First-principles data

compound	space group	system	method	remark	result
the gas-phase dissociative ionization e⁻ + RhBr(CO)2 → RhBr(CO) + CO⁺ + 2 e⁻	-	-	r2SCAN-D4//ωB97X-D3(BJ)	not checked against measurements	thermochemical reaction threshold ΔE(0 K) 16.07 eV
Si(111):H with a single H on every topmost Si atom	-	O atom (bonded to 2 Si of the surface) of reacted N2O (split into N2 (with no bond to the surface) and O (on Si)), 0.87 nm⁻² coverage	r2SCAN+rVV10	other products may be lower	shortest O–Si bond length to the surface 1.63 Å; d_max(O–Si_surf) 1.65 Å; perpendicular height above the outermost heavy atom of the adsorbate-free substrate 0.4 Å
H-passivated GaN(0001) (2×2) surface with N adatoms	-	neutral S atom on N's site, surface cell area 1.05 nm²	r2SCAN+rVV10	this method missed its lab check; includes a rearrangement of the surface; may include the trapping of the dopant's carrier; the polar slab has an unscreened field	segregation energy from the sixth atomic layer to an adatom's place (negative if favourable) -1.88 eV; segregation energy from the 6th to the 2nd atomic layer, negative if favorable -2.97 eV
amorphous InGaZnO₄ with a low mass density of 5.53 g cm⁻³	-	O atom (bonded to 2 In and 1 Zn at 1.98 to 2.10 Å), pristine, quenched model 7	r2SCAN with semicore states	such values missed their lab check; a learned potential made the glass	¹⁷O quadrupolar coupling constant C_Q 4.80 MHz
rutile SnO2	P42/mnm	Gd on Sn's site	DD-RSH-CAM	a lower state may be missing; this method missed its lab check on levels	zero-phonon line energy E_ZPL for capture of an electron by the defect with charge 0 2.36 eV; relaxation energy for electron capture in charge state 0 1.36 eV; mean phonon energy ħω for electron capture at q = 0 46 meV; lower bound on the Huang–Rhys factor S for electron capture in charge state 0 29.3; classical electron capture barrier ΔEb (initial charge 0) 0.19 eV; emission maximum assuming radiative electron capture by a center of charge 0 1.00 eV
the reaction Al(C2H5)(Cp)* → Al(Cp)* + C2H5* on Al/Sc-terminated Al3Sc(111)	-	-	optB88-vdW//rev-vdW-DF2	this method puts whole depositions too far uphill	surface reaction energy ΔE, each adsorbate in its own cell 0.02 eV
F-decorated MoS₂ single layer, 2.9 F adatoms per nm²	-	surface unit cell of 1.40 nm²	HSE06//r2SCAN+rVV10	a rebuilt layer, which a real surface needn't reach	shift of the vacuum level from the unmodified surface, relative to the potential deep in the slab 0.14 eV
monoclinic (P21/c) HfO2 with Al on 6.25% of the cation sites and compensating vacancies on 1.56% of the O sites	-	clamped to the polar phase's (001) plane at 0% biaxial strain, in its own lowest orientation, one quasi-random Hf30Al2O63 cell	DFT (LDA)	not checked against measurements	shortest pseudocubic lattice parameter 4.959 Å; pseudocubic lattice parameter bpc, with apc ≤ bpc ≤ cpc 5.167 Å; largest pseudocubic lattice parameter 5.200 Å
an O vacancy near the interface of amorphous SiO2 on amorphous InGaZnO4 (model 2)	-	6.4 Å into the amorphous InGaZnO4 from interface 2	TASK	one site in one model; shallow levels aren't counted; includes a wider rearrangement of the stack; a lower structure may be missing	stable charge state across the a-InGaZnO₄ band gap 2 e
amorphous SiO₂ with a monoclinic HfO₂(001) overlayer	-	Si atom (bonded to 4 O at 1.61 to 1.64 Å; 0.6 Å into the amorphous SiO2 from the interface) in a stack	r2SCAN ΔSCF on HSE06 geometries	atoms' shifts narrowly missed their lab check; one small model of the interface; the frozen core made Si's shifts 12% too large in test molecules	Si 2p chemical shift from the average binding energy in the bulk-like region of the amorphous SiO₂ -0.60 eV
cubic zinc-blende Al₀.₆₇Sc₀.₃₃N with 8.33% of the cations substituted by B	-	unstressed, disorder represented by a single Al₂₈Sc₁₆B₄N₄₈ quasirandom cell	DFT (LDA)	the same calculation in HSE06 missed its lab check	calculated bandgap energy (counting any defect levels) 1.80 eV
nickelphosphide (trinickel phosphide)	-	-	optB88-vdW//rev-vdW-DF2	not checked against measurements	heat of formation (from solid Ni and black phosphorus) -0.40 eV per atom
initially clean Al(100) after adsorption of 0.8 F atoms per nm²	-	surface unit cell of 1.27 nm²	RPBE//r2SCAN+rVV10	r2SCAN+rVV10 missed its lab check on level shifts	work function 4.24 eV; ΔΦ relative to the unmodified surface 0.00 eV
one indium atom on an unsupported, defect-free monolayer of 1H-MoTe₂	-	-	HSE06+rVV10 on r2SCAN+rVV10 geometries	not checked against measurements	Eb for penetration through the sheet, from the landing site 2.58 eV
reaction 2 NH* → NH2* + N* on N/Ti-terminated TiN(100)	-	-	rev-vdW-DF2	this method missed its lab check	Ea relative to separately adsorbed reactants 1.02 eV
orthorhombic HZO (HfZrO₄)	Cmmm	Asᵢ	DD-RSH-CAM	a lower state may be missing; a charge may not be stable; the carriers may be the host's own; this method missed its lab check	ε(-5/-4) − Ev 5.82 eV; Ec − ε(-5/-4) 0.63 eV